First-principles data

first transition state in the aqueous cleavage of the Si-O bond of Si(OH)2F-OH by HF with HCl, 3 further explicit waters, etchant at 1 mol/L, its parts already together, associative path; at this point: Si-F forms and H transfer | ωB97M-V/SMD//B3LYP-D4 | Wiberg bond index of the Si–O bond to the leaving group 0.69 | q_IAO(central Si) 1.98 e | IAO-derived partial atomic charge on the O being displaced -0.87 e | forming-bond Si–F Wiberg index 0.19
subsurface sulfur occupying an interstitial position in Mo(100), 1.3 S/nm², most stable site at a depth of 2.15–4.3 Å | BEEF-vdW on rescaled rev-vdW-DF2 geometries (remark: the same calculation in rev-vdW-DF2 missed its lab check on pure metals) | reaction energy for H₂S(g) → S(absorbed) + H₂(g) (negative if exothermic) 3.50 eV | energy relative to the adsorbed state S* 6.72 eV
(010)-oriented β-Ga₂O₃ with a hydroxylated surface (terminal OH: 5.8 × 10¹⁴ cm⁻², bridging OH: 5.8 × 10¹⁴ cm⁻²), surface Ga atom (bonded to 5 O, and to O of the adsorbate; 1.7 Å below the adsorbate-free surface's top heavy atom) beside the adsorbed product of the step O-H* + AlMe2(OiPr) → O-AlMe(OiPr)* + CH4, 0.73 nm⁻² coverage | r²SCAN+rVV10 (remark: the product may have lower forms) | minimum Ga–O bond length 1.92 Å | longest Ga–O bond length 2.06 Å | interatomic distance of the Ga-O bond (substrate to adsorbate) 2.14 Å
rearranged form of amorphous InGaZnO4 with OH, then modified (OH replaced by F: 3.4 per nm²), recoil ejection of InF from the surface, kick along the outward normal to the group InF as a whole, which has 4 In-O and 1 In-F bonds to the surface and whose In lies 1.99 Å below the highest atom, 1.16 nm² cell at 0 K, one trajectory after a recoil of 8.959 eV | r²SCAN molecular dynamics (remark: may be off, as the trajectory didn't conserve energy well; a learned potential made the glass) | polar emission angle of InF₂(OH) on clearing the surface 43 deg | lateral kinetic energy of InF₂(OH) as it clears the surface 0.26 eV | rovibrational kinetic energy of InF₂(OH) as it clears the surface 0.66 eV | slab kinetic energy at the moment of InF₂(OH) escape 1.28 eV | largest slab-atom displacement at the moment the ejected InF₂(OH) comes clear 1.13 Å
protolytic elimination of HCl from InCl₃ + CH₃CH₂OH to form In(CH₃CH₂O)Cl₂ in the gas phase | CCSD(T)//ωB97X-D3(BJ) | ΔrH(298 K) 69.2 kJ/mol
trigonal tantalum hemicarbide (Ta₂C) (No. 164), Cd replacing C (Cd_C), chemical-potential range limited by precipitation of the pure elements or by vacancies forming spontaneously, without other compounds as competing phases | optB86b-vdW on r²SCAN geometries (remark: not checked against measurements) | defect formation energy of dissolved Cd, Ta-rich chemical potentials, bulk Cd reference 7.27 eV | defect formation energy of dissolved Cd, C-rich chemical potentials, bulk Cd reference 9.26 eV
Mo substituting for Al at the coincidence interface of Al3Sc(111) with Ru(0001), one solute atom per 0.87 nm², matched at 3:13 surface cells, rotated by 16.1°, Ru strained by 2.7% and 2.7% | r²SCAN (remark: not checked against measurements; an idealized interface, with no sites tried inside the Ru; the conductor would break within itself first) | energy to move a solute from a substitutional site in bulk Al₃Sc to the Al₃Sc fracture surface (negative if bound) 0.12 eV
bare (110)-oriented GaAs substrate, etch step CHF3(g) → CHF2 (on 1 As) + F (on 1 Ga) (CHF3 breaking its C-F bond), 1.35 nm² slab model | r²SCAN+rVV10 (remark: charges from the smooth valence density) | transition-state Bader charge summed over all atoms of the incoming gas -0.24 e | overall Bader (AIM) charge on the atoms of gas-phase origin with the products adsorbed on the surface -0.97 e
amorphous gallium-zinc oxide (1:1 Ga:Zn), O atom (neighbours Ga at 1.83 Å (which has 4 O), Zn at 1.94 Å (4 O), Zn at 2.01 Å (5 O); 1.5 Å from the defect) at an O vacancy (charge +2; the missing O was bonded to 4 Zn; nearest metals Zn at 1.8 Å, Zn at 2.1 Å, Zn at 2.4 Å, Zn at 2.5 Å and Ga at 3.0 Å) | r²SCAN with a full core hole (remark: such values missed their lab check; a learned potential made the glass) | O K-edge XAS onset shift vs. the same atom in the defect-free structure 0.19 eV | shift in the center of gravity of the O K-edge absorption relative to the same atom without the defect 0.25 eV
monoclinic HfO2 (P21/c), N on O's site next to Sc on Hf's site, charge +1, spin 1/2, on the O site with 3 Hf at a mean 2.08 Å, about C1 symmetry, nucleus: Sc with 6 O at 2.05 to 2.26 Å and 1 N at 2.13 Å, part of the defect, 2.13 Å from the atom with the most spin | r²SCAN on HSE06 geometries (remark: transition-metal guests' couplings missed their lab check) | isotropic component of the ⁴⁵Sc hyperfine interaction -7.93 MHz | (A∥ − a_iso)/2 for the ⁴⁵Sc nucleus 1.51 MHz
H₃PO₄ + AlCl₂(NH₂)(H₂O) → NH₃ + P(O)(OH)₂(OAlCl₂(H₂O)) in aqueous solution, solutes in molecular (undissociated) form, 1 M in pure water, implicit solvation only | PBE0-D3(BJ)/SMD//B3LYP-D4 (remark: checked against only a few measurements) | free-energy change ΔG from reactants to products at 25 °C 3.8 kJ/mol
amorphous gallium-zinc oxide (5:1 Ga:Zn), O atom (bonded to 3 Ga; 2.81 Å from the defect) at an O vacancy with one H 2.2 Å away (charge -1; as H on metal; the missing O was bonded to 2 Ga and 1 Zn; the metals nearest to the vacant site are Ga at 1.4 Å, Ga at 1.6 Å, Zn at 2.4 Å, Ga at 2.7 Å and Zn at 3.1 Å) | LAK on r²SCAN geometries (remark: such values missed their lab check; a learned potential made the glass; metals trap two of the electrons) | ¹⁷O C_Q 4.99 MHz
bare TiN(100) facet, reaction H2O → OH* + H* (dissociative adsorption), lateral cell area of 1.16 nm² | r²SCAN+rVV10 (remark: not checked against measurements) | product energy referenced to the separated reactants, at the energetically preferred site found -1.14 eV
a shorted capacitor of polar (Pca21) Hf0.5Zr0.5O2 (001) between Mo(110) electrodes, 8 cation planes thick, ordered alloy, bcc Mo strained to fit the film, abrupt single-domain model, polarization counted from cubic fluorite, with 1/2 H added for each outermost cation at its top interface, at the bottom electrode | LDA on r²SCAN+rVV10 geometries (remark: the same calculation in r2SCAN+rVV10 missed its lab check; includes any change in the interface's bonding) | Φn(P away from electrode) − Φn(P toward electrode) 0.13 eV
bilayer of BiTeBr (Br-Bi-Te from the bottom) on BiTeBr (Te-Bi-Br from the bottom) with its upper layer shifted 5/12 of the cell's long diagonal from AbC CaB stacking, in-plane positions lettered from the bottom up, anions as capitals, AbC AbC corresponds to 1/3 | r²SCAN+rVV10 (remark: not checked against measurements) | interlayer sliding energy measured from the AbC AbC registry 10.74 meV per unit cell | interlayer spacing d (between the facing atomic planes) 3.071 Å
c-boron nitride, H–H defect pair (Hᵢ–Hᵢ), charge +1, spin 1/2, about C3v symmetry, nucleus: H with 1 N at 0.98 Å and 1 B at 1.42 Å, part of the defect, 2.73 Å from the atom with the most spin | HSE06 (remark: this charge is never the stable one) | ¹H isotropic hyperfine coupling constant -10.2 MHz | ¹H anisotropic hyperfine constant b (A∥ = a + 2b) 11.1 MHz | local spin population from Voronoi analysis 0.015 electrons | atomic s spin population ρs (PAW sphere) -0.002 electrons | Np↑ − Np↓ in the atom's PAW sphere 0.006 electrons
reaction IrH(PF₃)₄(g) + 4 N₂O(g) → Ir(s) + 4 POF₃(g) + 1/2 H₂(g) + 4 N₂(g) | ωB97M-V with measured sublimation enthalpies (remark: this method missed its lab check) | ΔrH(298 K) -12.89 eV
FeCl2(10-14), reaction Fe(CO)* + CO(g) → Fe(CO)2* at a top Fe atom (originally bonded to 5 Cl), 1.50 nm² cell | RPBE//r²SCAN+rVV10 (remark: not checked against measurements; another spin state is close in energy; its electronic state is in doubt) | reaction energy for uptake of the ligand -0.20 eV
HfSiO4 (I41/amd), Si on Hf's site next to a vacancy of O, charge -1, spin 1/2, about C1 symmetry, nucleus: Hf with 7 O at 2.06 to 2.32 Å, 3.92 Å from the atom with the most spin | DD-PBE0 on HSE06 geometries (remark: the isotropic part lacks core polarization) | isotropic component of the ¹⁷⁷Hf hyperfine tensor 2.12 MHz | ¹⁷⁷Hf anisotropic hyperfine parameter b (A∥ = a + 2b) 0.76 MHz
reaction Ta((CH3)3CN)(N(CH3)2)3* → Ta(CH3C(CH2)(CH3)N)(N(CH3)2)3* + H* on N-terminated ε-TaN(10-11) | r²SCAN+rVV10//rev-vdW-DF2 (remark: this method puts whole depositions too far uphill) | ΔrE for separately adsorbed species -0.82 eV
Ge-Ge bond of Ge(GeH₃)₂(OH)-GeH₃, a cluster model of Ge, cleaved in water by acid hydrolysis with H₃O⁺, direct mechanism with no adduct intermediate, 3 additional explicit waters, etchant concentration 1 mol/L | ωB97M-V/SMD//B3LYP-D4 (remark: this method missed its lab check; the change with temperature is unreliable; probably too high, as the hydronium must stay beside the bond; ωB97M-V's barriers for Ge and SiGe are far above those from measured etch rates) | Gibbs free energy barrier at 80 °C (largest rise from the reactants or any preceding minimum) 174.8 kJ/mol | decadic logarithm of the Eyring–Polanyi rate per bond in s⁻¹ at 80 °C with etchant at 1 mol dm⁻³ -13.0 | Gibbs free energy barrier at 160 °C (largest rise from the reactants or any preceding minimum) 190.9 kJ/mol | decadic logarithm of the Eyring–Polanyi rate per bond in s⁻¹ at 160 °C with etchant at 1 mol dm⁻³ -10.1
Nb substituting for one Pd atom at a depth of 4.5 Å in Pd(111) | rev-vdW-DF2 (remark: this method missed its lab check on pure metals) | substitutional energy of Nb at the Pd site (μ_Nb and μ_Pd from the pure solids) -2.88 eV
reaction HI* → H* + I* on Rh(111) precovered with 1.9 (Cp) per nm², lateral cell area: 1.57 nm² | rev-vdW-DF2 (remark: this method missed its lab check on clean surfaces' barriers; any barrier to entering the layer is left out; the saddle is mainly another motion than the bond's breaking) | transition-state energy relative to the gas-phase reactant -0.58 eV
amorphous Ga-Zn oxide (Ga:Zn = 2:1), Ga atom (bonded to 4 O; to 5 O without the defect; 2.47 Å from the defect) at an O vacancy holding one H (charge +1; as H on metal; the missing O was bonded to 2 Ga and 1 Zn; nearest metals Ga at 2.1 Å, Zn at 2.4 Å, Ga at 2.5 Å, Ga at 2.6 Å and Zn at 3.2 Å) | HSE06 on r²SCAN geometries (remark: such values missed their lab check; a learned potential made the glass) | NQCC C_Q for Ga-71 15.5 MHz
monoclinic ordered Ga₀.₁₂₅Al₀.₈₇₅N (No. 8), Pb replacing Ga (Pb_Ga), alloy with an ordered atomic arrangement | DD-RSH-CAM (remark: a charge may not be stable; this method missed its lab check on levels) | spectral width of the emission at T = 300 K (h⁺ capture, initial q = 0) 0.64 eV
unpassivated (0001) face of hexagonal La₂O₃, ordered monolayer of the sulfonic acid C6H6O3S (R-SO3H → RSO3* + H*, R = phenyl, H* on a surface anion), molecules packed at 2.99 per nm², 2 to a cell | r²SCAN+rVV10 on rev-vdW-DF2 geometries (remark: not checked against measurements; includes a rearrangement of the surface) | monolayer formation energy per molecule from the uncoated substrate and the vapor (negative values favorable) -3.10 eV
Si3Ge (P-4m2) with Mn on 2.08% of the Si sites (7.5×10²⁰ cm⁻³), ordered alloy, periodic array of neutral dopants, site beside 2 Si and 2 Ge, at the undoped r2SCAN lattice, site symmetry mm2, no spin-orbit coupling | LAK on r²SCAN geometries (remark: not checked against measurements; another form is close in energy, and other methods may prefer it; its carriers are neither clearly free nor bound) | conduction-band shift ΔEc relative to the undoped crystal, aligned at the host cores 0.058 eV | unfolded spectral weight of the conduction band minimum 92 % | manganese character of the conduction band edge 2.7 % | energy of the minority-spin conduction band edge relative to the majority-spin edge -0.029 eV
SiH₃CH₃* → SiH₂CH₃* + H* over Ni/Si-terminated NiSi(111) carrying 1.9 dmap/nm², 1.54 nm² cell, dmap: 1-dimethylamino-2-propoxide | harmonic transition-state theory on rev-vdW-DF2 (remark: this method missed its lab check on clean surfaces' barriers; the layer rearranges into a lower form than its reference; the layer has a lower arrangement that the search missed; the saddle has no imaginary mode on a rigid slab; the barrier may be too low, as DFT didn't follow the whole path) | base-10 logarithm of the per-site reverse rate constant in s⁻¹ at 300 °C and unit coverages 1.9
m-zirconia, N–Nb defect pair (N_O–Nb_Zr), charge -1, spin 1/2, on the O site with 4 Zr at a mean 2.21 Å, about C1 symmetry, nucleus: Zr with 7 O at 2.05 to 2.28 Å, 3.43 Å from the atom with the most spin | r²SCAN on HSE06 geometries (remark: hardly checked against measurements for such a metal; the isotropic part is numerically unsure by about 3 MHz; the isotropic part lacks core polarization; in a test radical the isotropic part was over 25% off the all-electron value) | a_iso(⁹¹Zr) -7.53 MHz
fcc Ir(111) / Mo-terminated A15 Mo3Al(001) junction, from bottom to top, interface supercell of 15:4 surface cells, strain no more than 1.5%, close-packed rows 14° off those of the crystal before | r²SCAN (remark: an idealized interface; the two crystals' first layers interlock) | interfacial layer separation between the bottom Ir and the top Mo₃Al 0.17 Å
hexagonal MoSi₂(101̄1), Si termination, with O in a subsurface interstitial site, 1.4 O/nm², most stable site at a depth of 2.15–4.3 Å | RPBE on rescaled rev-vdW-DF2 geometries (remark: the same calculation in rev-vdW-DF2 missed its lab check on pure metals) | reaction energy for H₂O(g) → O(absorbed) + H₂(g) (negative if exothermic) 2.78 eV | energy relative to the adsorbed state O* 3.54 eV
bare rutile TiO2(110), ordered monolayer of the amine C12H27N (R-NH2 → RNH2*, R = dodecyl), 2.61 molecules per nm², 1 per cell | r²SCAN+rVV10 on rev-vdW-DF2 geometries (remark: this kind of calculation missed its lab check; sensitive to the slab's thickness; such changes were mostly too negative) | work function change upon coating (vacuum level shift, no band bending) -1.90 eV